Within PBE0-D3(BJ)//ωB97X-D3(BJ), the gas-phase dissociative electron attachment e⁻ + Fe(iPr-amd) → Fe + iPr-amd⁻ (iPr-amd: N,N'-diisopropylacetamidinato) (remark: not checked against measurements; a ground state's spin is unsure) is found to have a thermodynamic energy threshold E_thr at 0 K of 1.15 eV.
An ordered monolayer of the sulfonic acid C12H26O3S (R-SO3H → RSO3* + H*, R = dodecyl, H* on a surface anion) on pristine anatase TiO2(101) (2.58 molecules per nm², 1 per cell) was studied in BEEF-vdW on rev-vdW-DF2 geometries (remark: not checked against measurements), where its energy of reaction per attached molecule starting from the unfunctionalised substrate and the gas (negative if downhill) equals -2.21 eV.
Within DFT-r2SCAN, Al substituting for Cu at the metastable form of the Σ5 (310)[001] symmetric tilt grain boundary in θ-CuAl2 (one antisite atom per 0.91 nm²) (remark: not checked against measurements) is found to have a Rice-Wang strengthening energy per antisite atom (positive = strengthening, negative = embrittling), antisite atom at its most stable site on either fracture surface of -0.75 eV, an areal change in work of separation, antisite atom at its most stable site on either fracture surface of -0.13 J/m^2 and a ΔE_seg^s, bulk CuAl2 substitutional site → most stable site on either fracture surface, antisite atom (negative if segregation is favored) of -1.01 eV.
Within scalar-relativistic r2SCAN, a free pair of neutral titanium and tellurium atoms (lowest electronic state found, spin-unrestricted) is found to have a mean-square total spin ⟨S²⟩ at a distance of 1.2 Å of 6.03, a mean-square total spin ⟨S²⟩ at a distance of 1.3 Å of 6.02, a mean-square total spin ⟨S²⟩ at a distance of 1.4 Å of 6.03, a mean-square total spin ⟨S²⟩ at a distance of 1.5 Å of 2.02, a mean-square total spin ⟨S²⟩ at a distance of 1.6 Å of 2.02 and a mean-square total spin ⟨S²⟩ at a distance of 1.8 Å of 2.03.
Within RPBE//rev-vdW-DF2, the surface reaction cyclo[C(CH2CH3)CH2CH2CH2CH2](ads) → cyclo[C(CH2CH3)CH2CH2CH2CH](ads) + H(ads) on Ru(0001) (remark: not checked against measurements) is found to have an energy change of the surface reaction, each species adsorbed on its own of -0.70 eV.
Within ωB97M-V//ωB97X-D3(BJ), the gas-phase dissociation Hacnac⁻ → acnac + H⁻ (parent molecule: 4-methylamino-3-penten-2-one, acnac: the neutral radical of the 4-methylamino-3-penten-2-onato ligand) (remark: not checked against measurements; more diffuse functions might bind the anion more; the ion is at best metastable; a dipole-bound anion wouldn't show in this basis) is found to have a dissociation energy at 0 K of 2.87 eV.
Within r2SCAN ΔSCF on HSE06 geometries, a Zr atom (bonded to 5 O at 1.98 to 2.16 Å; 0.9 Å into the amorphous ZrO2 from the interface) in a stack of a-ZrO2-coated a-SiO2 (remark: atoms' shifts narrowly missed their lab check; one small model of the interface) is found to have a Zr 3d chemical shift from the average binding energy in the bulk-like region of the amorphous ZrO2 of 0.23 eV.
the bond scission of adsorbed CHCH2CH2C that gives CCH2CH2C* and H* on iridium (111) was studied in harmonic transition-state theory on r2SCAN+rVV10//rev-vdW-DF2 (remark: the same calculation in rev-vdW-DF2 missed its lab check on barriers; the saddle has no imaginary mode on a rigid slab), where its log10 of the forward rate coefficient in s⁻¹ at 200 °C equals 13.0, its log10 of the forward rate coefficient in s⁻¹ at 300 °C equals 13.1, its log10 of the forward rate coefficient in s⁻¹ at 400 °C equals 13.1 and its log₁₀(k_−1/s⁻¹), reverse step, per site with θ = 1 for each reacting adsorbate, T = 300 °C equals 5.7.
Within rev-vdW-DF2, the band of the rock of CH3 bonded to C (mixed with the skeletal bend at N bonded to two C and Hf; skeletal bend at Hf bonded to Ge and three N; the 4th highest in wavenumber of 4 such; 2 modes per cell) at the reacting site after the step Ge-H* + Hf(NEtMe)4 → Ge-Hf(NEtMe)3* + HNEtMe on 2×1-reconstructed (100) face of germanium with one hydrogen atom chemisorbed on every dimer atom (1.3 nm² cell) (remark: not checked against measurements; the product may have lower forms) is found to have an infrared intensity per cell for polarization perpendicular to the surface of 1.2 km/mol.
An O atom (bonded to 1 Ga and 2 Zn at 1.80 to 1.97 Å) in amorphous phase of InGaZnO4 (270 K/ps quench) (defect-free, quenched sample 8) was studied in DFT-r2SCAN (remark: such values missed their lab check; a learned potential made the glass), where its ¹⁷O quadrupolar coupling constant C_Q equals 4.55 MHz and its asymmetry ηQ of the quadrupole coupling tensor equals 0.81.
The reaction [C4H10O3Si]H* + MoO2Cl2 → [C4H10O3Si]MoO2Cl* + HCl at a full inhibitor layer of butyltrihydroxysilane (bound by Si(nBu)(OH)3 + NH2* → SiC4H11O3* + NH3; 3.4 per nm²) on amorphous Si3N4 with 4.3 NH2 and 4.3 NH per nm² (1.16 nm² cell, gas at 10 Pa) was studied in transition-state theory on HSE06-D3(BJ)//r2SCAN+rVV10 (remark: not checked against measurements; an unconfirmed saddle; its edge-sharing tetrahedra may be unusually reactive; one patch of a glass that a learned potential made; the separated products may be too high; the slab has a lower form; with estimated vibrations), where its log10(net TOF / s⁻¹) at 250 °C, without competing reactions equals -1.5, its log10(net TOF / s⁻¹) at 400 °C, without competing reactions equals -1.3 and its log10(net TOF / s⁻¹) at 550 °C, without competing reactions equals -1.2.
A Cl atom (in Cl3MoO; bonded to Mo, and to Mo of the surface; one of 2 alike) of reacted MoOCl4 (split into Cl3MoO (on Mo and O) and Cl (on Mo)) on O-covered Mo(110) (0.50 ML, threefold sites, 2×1) (coverage 0.89 per nm²) was studied in r2SCAN+rVV10 (remark: other products may be lower), where its r(Cl-Mo) equals 2.45 angstrom, its interatomic distance of the Cl-Mo bond (adsorbate to substrate) equals 2.58 angstrom and its height h above the top non-H atom of the adsorbate-free slab equals 1.4 angstrom.
a silicon dangling bond with three carbon back bonds near the interface between SiO2 and the polar surfaces of 4H-SiC (0.8 Å into the 4H-SiC from interface 1, the Si face, (0001), of 4H-SiC against SiO2, total charge 0, reaction: Si• + HCl → Si-Cl + H) was studied in DFT-r2SCAN (remark: one path at one site in one model; the released atom ends up bonded, not free; the reactants have a lower arrangement; only H's modes are counted, with one too many at the saddle; not checked against measurements), where its zero-point energy contribution to the forward reaction barrier for hydrogen (¹H) equals -0.150 eV, its ΔZPE of the forward barrier for D equals -0.106 eV, its zero-point energy correction to the reverse barrier for hydrogen equals -0.169 eV, its zero-point contribution to the barrier of the back reaction with deuterium equals -0.120 eV, its zero-point energy correction to the reaction energy, with hydrogen equals 0.020 eV and its zero-point energy contribution to ΔE of reaction, with deuterium equals 0.014 eV.
A C atom (in C6H5S; bonded to 2 C and S) of reacted PhSH (split into C6H5S (on Zr) and H (on O)) on hydroxylated monoclinic ZrO2(-111), with 4.5 bridging OH per nm² (coverage 0.75 per nm²) was studied in r2SCAN ΔSCF on r2SCAN+rVV10 geometries (remark: not checked against measurements; other products may be lower), where its core-level C 1s binding-energy shift (relative to C bonded to 2 C and S in gaseous PhSH) equals -1.63 eV, its initial-state part of the C 1s shift (relative to C bonded to 2 C and S in gaseous PhSH) equals -0.38 eV and its final-state (screening) part of the C 1s shift (relative to C bonded to 2 C and S in gaseous PhSH) equals -1.25 eV.
AlMe2Cl adsorbed on a free monolayer of WS2 (coverage 0.72 per nm², intact) was studied in HSE06-D3//r2SCAN+rVV10 (remark: not checked against measurements), where its adsorption energy referenced to half a gas-phase [AlMe2Cl]2 molecule equals -0.15 eV.
4H-SiC(0001), with one H on each top Si atom was studied in r2SCAN+rVV10 (remark: a thin slab's edges, which may be those of its other face), where its vacuum-aligned VBM energy equals -6.13 eV and its CBM energy relative to vacuum equals -3.29 eV.